When a free-standing (111) film of 5 cation layers cut from rhombohedral (R3) HfO2 (indexed on a 5.1 × 5.1 × 5.1 Å cell, with 2 H2O taken up on each face per 44 Å² cell, faces named by its polarization as cut) is calculated with LDA on r²SCAN+rVV10 geometries (remark: not checked against measurements), the energy of the parent bulk crystal relative to the bulk monoclinic (P21/c) phase is 182.9 meV per cation.